Calculated properties

| Compound | Symmetry | Theory | Site moments (Np) [μB] |
|---|---|---|---|
| F$_8$KNpTl$_2$ | #119 | r2SCAN+U | 1.84 |